Simulation summary

DFT (LDA) gives rutile NbO2 (P4_2/mnm) a near-Fermi-level density of states (DOS, window half-width ≈ 0.2 eV) of 0.498 states/eV per atom.

DFT-PBE gives TiVO4 (I-4m2) (-3% equibiaxial strain in (110)) a near-Fermi-level density of states (DOS, window half-width ≈ 0.2 eV) of 0.515 states/eV per atom, a near-EF spin polarization of 91.72 %, a maximum site-projected spin moment of 0.945 μ_B, an E(ε) − E(0) of 13.62 meV per atom and a mean in-plane normal stress in the tension-positive convention of -6.377 GPa.